At the HISS level, an O vacancy in the interfacial region of orthorhombic Hf0.5Zr0.5O2(100) on amorphous SiO2 (interface 2, depth 3.3 Å into a-SiO2, 2 silicon neighbors) (remark: one site in one model; a metastable level in HSE06; the same calculation in HSE06 missed its lab check) shows a defect charge transition energy (+2/+1) above the valence band edge of orthorhombic Hf0.5Zr0.5O2 of 2.84 eV and a defect charge transition energy (+1/0) above the valence band edge of orthorhombic Hf0.5Zr0.5O2 of 1.40 eV.
According to DFT (LDA), ZrO2 in the polar orthorhombic Pca2_1 structure with Al replacing 6.25% of the cations and O vacancies on 1.56% (compensating) and 1.56% (uncompensated) of the O sites (fully relaxed, one Zr30Al2O62 special quasirandom structure (SQS), single-domain, x_1 along the long axis and x_3 along P, with P referenced to fluorite) (remark: not checked against measurements) has an elastic tensor component C44 of 73 GPa, an elastic tensor component C55 of 67 GPa and an elastic tensor component C66 of 110 GPa.
According to DFT-r2SCAN, substitutional Y on the Si site (Y_{Si}) in zircon-type ZrSiO4 (remark: this charge state isn't settled) has an Y local moment for q = +2 (PAW sphere) of -0.01 Bohr magnetons.
At the r²SCAN+rVV10 level, adsorbed Ga2Cl6 on hydroxylated alpha-Al2O3(0001), 15.3 bridging OH/nm² (coverage 0.73 per nm², reacted: split into 2 × GaCl3 (on O), 2 Ga-Cl bonds opened) (remark: not checked against measurements; other products may be lower) shows a reaction energy for chemisorption from the gas, with reaction at the surface (negative = exothermic) of -2.73 eV.
According to optB88-vdW//rev-vdW-DF2, the reaction Ir(CH2CHCH2)3(g) + 3/2 Al(CH3)2Cl(g) → IrAl(s) + 1/2 AlCl3(g) + 3 CH3CHCH2(g) + 3/2 C2H2(g) + 3/2 H2(g) (remark: this method missed its lab check, putting depositions too far uphill) has an electronic energy change of the reaction, ΔE of 0.93 eV, a Gibbs free energy of reaction at 200 °C and 1 bar partial pressure of each gas of -2.10 eV, a Gibbs free energy of reaction at 300 °C and 1 bar partial pressure of each gas of -2.65 eV and a Gibbs free energy of reaction at 400 °C and 1 bar partial pressure of each gas of -3.20 eV.
At the r²SCAN+rVV10 level, magnesium- and titanium-codoped wurtzite GaN, with 16.7% and 16.7% of cation sites occupied, respectively (zero external stress, single Ga32Mg8Ti8N48 SQS cell, concerted ferroelectric switching via layered hexagonal geometry) (remark: this method missed its lab check; real films switch at far lower fields) shows an intrinsic switching field from the maximum slope of the energy path, forward of 25.0 MV/cm and an Ec,int from the path's maximum slope, backward direction of 25.7 MV/cm.
At the HSE06 on r²SCAN geometries level, a Zn atom (bonded to 4 O at 1.87 to 2.13 Å) in amorphous In-Ga-Zn oxide (In:Ga:Zn = 1:3:2) (defect-free, quenched sample 3) (remark: such values missed their lab check; a learned potential made the glass) shows a ⁶⁷Zn quadrupolar coupling constant C_Q of 29.8 MHz.
At the B2GP-PLYP-D3(BJ)//ωB97X-D3(BJ) level, the gas-phase dissociative ionization e⁻ + Ir(EtCp)(CO)2 → Ir(EtCp)(CO)⁺ + CO + 2 e⁻ (remark: not checked against measurements) shows a 0 K thermochemical threshold energy of 9.87 eV.
According to DFT-HSE06, wurtzite GaN co-doped with Be on 2.08% of cation sites and O on 2.08% of anion sites (no applied stress, one SQS realization with cell contents Ga47BeN47O, uniformly poled (one domain)) (remark: not checked against measurements) has a piezoelectric stress coefficient e33 of 0.80 C m⁻², a piezoelectric stress coefficient e31 of -0.37 C m⁻², a piezoelectric stress coefficient e15 of -0.27 C m⁻² and an effective piezoelectric stress coefficient e31,f of a clamped film of -0.56 C m⁻².
According to r²SCAN on HSE06 geometries, the Cu–C complex (Cu_{i}–C_{Si}) in α-quartz SiO2 (#154) (charge 0, spin 1/2, about C2 symmetry, nucleus: O with 1 Si at 1.58 Å and 1 Cu at 1.78 Å, 1.78 Å from the atom with the most spin, mean of 2 alike) (remark: in a test radical the isotropic part was over 25% off the all-electron value) has a Fermi contact hyperfine coupling a_iso of ¹⁷O of -31.4 MHz and a uniaxial hyperfine constant b of the oxygen-17 nucleus (A∥ = a + 2b) of -15.4 MHz.
According to DFT-HSE06, substitutional Si on the Ti site (Si_{Ti}) in anatase (TiO2) (μi = μi(pure element) for every species) (remark: a hybrid suits this metal reservoir poorly; not checked against measurements) has a defect formation enthalpy with the Fermi energy at midgap of 2.12 eV, a q minimizing the formation energy E_f(q) at EF = Eg/2 above the VBM of 0.00 e and a defect formation energy ΔHD,q (q = 0, EF = EV) of 2.12 eV.
At the DFT-r2SCAN level, an O atom (neighbours Ga at 1.81 Å (which has 3 O), Ga at 1.89 Å (4 O), Ga at 1.97 Å (6 O); 2.83 Å from the defect) at an O vacancy (charge 0; the missing O was bonded to 3 Ga; nearest metals Ga at 1.3 Å, Ga at 1.8 Å, Ga at 1.9 Å, Ga at 3.2 Å and Ga at 3.4 Å) in Ga2O3 with an amorphous structure (remark: such values missed their lab check; a learned potential made the glass; includes a lasting rearrangement of the glass) shows a NQCC C_Q for ¹⁷O of 4.69 MHz and an EFG asymmetry parameter η of 0.36.
According to r²SCAN with spin–orbit coupling + a Boltzmann size-effect model, orthorhombic LuGe2 (#63) (orientation-averaged, single crystal, diffuse surface scattering (p = 0)) (remark: not checked against measurements; its bulk resistivity comes from a calculation that missed its lab check) has a ρ(295 K) of a square wire, w = h = 5 nm of 59.7 uOhm cm, a ρ(295 K) of a square wire, w = h = 10 nm of 43.7 uOhm cm, a ρ(295 K) of a square wire, w = h = 20 nm of 35.8 uOhm cm and a ρ(295 K) of a square wire, w = h = 50 nm of 31.5 uOhm cm.
According to r²SCAN+rVV10//rev-vdW-DF2, the elementary step cyclo[CH(O)CH2CHCHCHCH2CH2CH]* + O* -> cyclo[CH(O)CH2CHCHCHCHCH2CH]* + OH* on the Cu(111) surface (remark: not checked against measurements) has a reaction energy with each species adsorbed separately of -0.47 eV.
At the r²SCAN on rescaled PBEsol geometries level, a free-standing 1.22 nm thick (111) film of CoAl (Pm-3m) (15 atomic layers, both faces Al-terminated, 300 K, current along [10-1]) (remark: not checked against measurements) shows a ballistic conductance per unit width for a Fermi level shift of -0.2 eV of 10.3 G₀/nm, a ballistic conductance per unit width for a Fermi level shift of -0.1 eV of 11.1 G₀/nm, a ballistic conductance per unit width for a Fermi level shift of +0.1 eV of 7.40 G₀/nm and a ballistic conductance per unit width for a Fermi level shift of +0.2 eV of 6.93 G₀/nm.
At the DFT-PBEsol level, the band of the rock of SiH3 bonded to Sn (2 modes per cell) at the reacting site after the step SiH4(g) → SiH3* + H* (at the two atoms of one dimer (bare Si and bare Sn)) on adsorbate-free Si(001)-(2x1) (supercell cross-section 2.4 nm²) (remark: the product may have lower forms) shows an intensity-weighted band center in the harmonic approximation of 452 cm^-1.
According to ωB97X-D3(BJ), gaseous (CH3)3CNH2 has a dipole moment μ of 1.29 D.
According to HSE06 on r²SCAN geometries, an O atom (bonded to 2 Ga and 1 Zn; 3.15 Å from the defect) at interstitial H (charge -1; as a hydroxyl; nearest metals Zn at 2.4 Å, Zn at 2.4 Å, Ga at 2.6 Å, In at 2.9 Å and In at 3.5 Å) in low-density non-crystalline InGaZnO4 (mass density 5.24 g/cm³) (remark: such values missed their lab check; a learned potential made the glass; it may ionize in a larger cell; metals trap two of the electrons, and in HSE06 such forms are almost never as stable as charge +1) has a NQCC C_Q for ¹⁷O of 5.59 MHz.
At the r²SCAN-D4//ωB97X-D3(BJ) level, the gas-phase reaction between ZrF4 and CH3 yielding ZrF3 and CH3F by abstraction (remark: the same calculation in ωB97M-V missed its lab check on transition metals' reaction enthalpies) shows a reaction enthalpy ΔHr (298 K) of 206.3 kJ/mol.
At the DFT-HSE06 level, the O–O complex (O_{i}–O_{i}) in monoclinic HfO2 (most stable configuration of each charge state) (remark: not checked against measurements) shows a double donor level (2+/1+) above Ev of 1.15 eV, a ∂(ε(+2/+1) − E_VBM)/∂P of 0 meV/GPa and a pressure coefficient of the (+2/+1) transition level relative to the conduction band, as depth below the CBM of 0 meV/GPa.
According to r²SCAN-D4//ωB97X-D3(BJ), the gas-phase dissociative ionization e⁻ + NbCl4(NHMe) → NbCl4⁺ + NHMe + 2 e⁻ (remark: not checked against measurements) has a 0 K thermochemical threshold energy of 10.20 eV.
At the DFT-r2SCAN level, beta-SnLi (relaxed using the r2SCAN functional) shows a ballistic conductance per unit area across the (001) plane of 0.377 ×10¹⁵ S/m², a ballistic conductance per unit area across the (100) plane of 0.369 ×10¹⁵ S/m², a ballistic conductance per unit area across the (110) plane of 0.390 ×10¹⁵ S/m², a ballistic conductance per unit area across the (101) plane of 0.371 ×10¹⁵ S/m² and a ballistic conductance per unit area across the (111) plane of 0.390 ×10¹⁵ S/m².
At the DFT-r2SCAN level, substitutional N on the O site (N_{O}) in MgO (charge state -1) shows a N self-force constant (same in all directions) of 19.6 eV/Å².
At the r²SCAN+rVV10 level, bis(cyclopentadienyl)cobalt adsorbed on a full inhibitor layer of aniline (bound by aniline → C6H6N* + ½ H2; 2.0 per nm²), less one molecule per cell, on bare Co(0001) (1.47 nm² cell) shows a closest H···Co contact, H of the molecule to Co of the surface of 2.55 angstrom, a vertical distance of the precursor's Co above the undisturbed layer's highest heavy atom of 2.3 angstrom and a Bader charge of the adsorbate of 0.25 e.
According to PBEsol + Boltzmann transport with a constant relaxation time, Hf2CuSb3 (P-4m2) (r2SCAN structure) (remark: the same calculation in r2SCAN missed its lab check on Hall coefficients for a constant mean free path; a component's sign depends on the scattering that is assumed; so anisotropic that a polycrystal's value can lie far from the mean) has an ordinary Hall coefficient R0 at 295 K in a weak field parallel to a (negative for electron-like carriers) of 0.928 ×10⁻¹⁰ m³/C, a normal Hall coefficient at 295 K in a weak magnetic field parallel to c (negative for n-type conduction) of 1.14 ×10⁻¹⁰ m³/C and an ordinary Hall effect (OHE) coefficient averaged over orientations at 295 K (weak field, negative for electrons) of 0.998 ×10⁻¹⁰ m³/C.
According to DD-r²SCAN, the vacancy–Sc complex (V_{N}–Sc_{Ga}) in GaN (N↑ − N↓ equivalent to 0 μB at q = +3 and 1 μB at q = +2, higher-lying local minimum at q = +3) (remark: the pair isn't bound at some charges; such values missed their lab check) has a free-to-bound emission linewidth at 0 K (electron capture in charge state +3) of 0.38 eV.
At the RPBE level, a single ruthenium adatom on W(110) whose surface layer is a quarter Sb (remark: not checked against measurements; the adatom is metastable, as it's lower once it enters or rearranges the surface; the adatom is partly embedded, or the surface buckles under it; the added element's arrangement is assumed) shows an activation energy for adatom hopping along the easiest direction of 1.199 eV, an activation energy for adatom hopping in the second easiest direction of 1.213 eV and an exchange-mechanism migration barrier of the adatom at the surface of 0.119 eV.
At the HSE06 on r²SCAN+rVV10 geometries level, AlN in the layered hexagonal phase, with the layers constrained to be flat (coherent with the wurtzite (0001) plane under -3% biaxial strain) (remark: not checked against measurements) shows a total energy relative to the wurtzite-structure film of 700.5 meV per formula unit.
At the B2GP-PLYP-D3(BJ)//ωB97X-D3(BJ) level, the gas-phase dissociative ionization e⁻ + InHMe → InMe⁺ + H + 2 e⁻ (remark: not checked against measurements) shows a 0 K thermochemical threshold energy of 8.57 eV.
At the PBEsol ΔSCF on HSE06 geometries level, a Hf atom (bonded to 7 O at 2.07 to 2.26 Å; 5.2 Å into the amorphous HfO2 from the interface at the N face (000-1) of GaN) in a stack of HfO2/GaN(0001) (remark: atoms' shifts narrowly missed their lab check; one small model of the interface; the frozen core made Hf's shifts 21% too large in test molecules) shows a ΔBE(Hf 4f) vs. the amorphous HfO2 interior mean of 0.14 eV, a Hf 4f binding-energy shift in the initial-state approximation, referenced to the mean line inside the amorphous HfO2 layer of 0.12 eV and a Hf 4f final-state shift vs. the mean BE inside the a-HfO2 layer of 0.02 eV.
According to r²SCAN + Boltzmann transport with a constant mean free path, orthorhombic Bi3Sr2 (#52) (r2SCAN-optimized geometry, lattice parameters a > b > c) (remark: this method missed its lab check; without dispersion, so weakly bound layers or chains may lie too far apart; so anisotropic that a polycrystal's value can lie far from the mean) has a 295 K Hall concentration (unsigned, from the mean Hall coefficient) of 0.940 ×10²² cm⁻³ and a Hall mobility per nm of mean free path at 295 K of 1.59 cm²/(V s).
At the r²SCAN + T-matrix and Boltzmann transport level, substitutional Co on the Si site (Co_{Si}) in 4H-SiC (4H structure, defect on Si_h with net charge -2 and 3 unpaired electrons, carrier scattering not included, 1e20 defects per cm³) (remark: this method missed its lab check on dopants that give free carriers; the defect's scattering is probably a little low; leaves out scattering by the defect's spin or reorientation) shows an average phonon-defect scattering rate at 2 THz of 0.19 ns⁻¹, an average phonon-defect scattering rate at 3 THz of 1.3 ns⁻¹, an average phonon-defect scattering rate at 4 THz of 7.9 ns⁻¹, an average phonon-defect scattering rate at 6 THz of 330 ns⁻¹, an average phonon-defect scattering rate at 8 THz of 93 ns⁻¹ and an average phonon-defect scattering rate at 12 THz of 93 ns⁻¹.